First-principles data

HSE06 on r2SCAN geometries gives an O atom (bonded to 2 Ga and 1 Zn; 3.70 Å from the defect) at an O vacancy holding one H (charge +1; as H on metal; the missing O was bonded to 1 Ga and 3 Zn; nearest metals Ga at 1.9 Å, Zn at 2.1 Å, Zn at 2.7 Å, Zn at 3.3 Å and Zn at 3.4 Å) in amorphous InGaZnO4 of low density (5.53 g/cm³) (remark: such values missed their lab check; a learned potential made the glass) a ¹⁷O quadrupole coupling constant (C_Q) of 5.86 MHz.